Compound & Symmetry & Case & Functional & Remark & A_iso(²⁹Si) [MHz] & Axial spin-dipolar term b of the ²⁹Si A-tensor (A∥ = a_iso + 2b) [MHz] \\
\hline
4H-carborundum & - & nearest-neighbor B_C–Ge_Si pair, 4H polytype, charge 0, spin 1/2, on the hexagonal site of Si and the quasi-cubic site of C, about C1 symmetry, nucleus: Si with 4 C at 1.88 to 1.89 Å, 4.81 Å from the atom with the most spin & DD-PBE0 on HSE06 geometries & rough, as it's sensitive to the k-mesh; the isotropic part lacks core polarization & 9.60 & -2.76 \\
zinc-blende Si0.5Ge0.5 & F-43m & Ni_Si defect, an ordered alloy, charge -1, spin 1/2, about Cs symmetry, nucleus: Si with 4 Ge at 2.40 to 2.42 Å, 3.74 Å from the atom with the most spin, mean of 2 alike & PBEsol on HSE06 geometries & not the lowest state that a search found; not HSE06's ground state; the isotropic part lacks core polarization & -15.0 & -2.10 \\
elemental silicon (Si) & - & nearest-neighbor Se_Si–Te_Si pair, charge +1, spin 1/2, about C3v symmetry, nucleus: Si with 4 Si at 2.35 to 2.36 Å, 3.87 Å from the atom with the most spin, mean of 3 alike & HSE06 & probably depends on the cell's size; sensitive to the k-mesh; the isotropic part lacks core polarization & -15.7 & -0.70 \\
beta-trisilicon tetranitride & - & Ir_i defect, charge -2, spin 1/2, about C3h symmetry, nucleus: Si with 4 N at 1.72 to 1.74 Å, 6.05 Å from the atom with the most spin, mean of 6 alike & r2SCAN on HSE06 geometries & this charge is never the stable one; the isotropic part lacks core polarization & -1.25 & -0.05 \\
low quartz (silicon(IV) oxide) & - & nearest-neighbor Zr_Si–Zr_Si pair, charge -1, spin 1/2, about C1 symmetry, nucleus: Si with 4 O at 1.58 to 1.63 Å, 5.15 Å from the atom with the most spin & DD-PBE0 on HSE06 geometries & a lower, rearranged state exists; the isotropic part lacks core polarization & -8.30 & -0.75 \\
disilicon dinitride oxide (Si2N2O) & Cmc2_1 & nearest-neighbor F_O–P_Si pair, charge -1, spin 1/2, about C1 symmetry, nucleus: Si with 1 O at 1.63 Å and 3 N at 1.71 to 1.75 Å, 3.09 Å from the atom with the most spin & HSE06 & this charge is never the stable one; the isotropic part lacks core polarization & -86.4 & -3.79 \\
zircon-type hafnium(IV) silicate & - & nearest-neighbor La_Hf–V_O pair, charge +2, spin 1/2, about C1 symmetry, nucleus: Si with 4 O at 1.61 to 1.65 Å, 2.88 Å from the atom with the most spin & DD-PBE0 on HSE06 geometries & the defect's images may have set the spin's place; the isotropic part lacks core polarization & 11.6 & -0.52 \\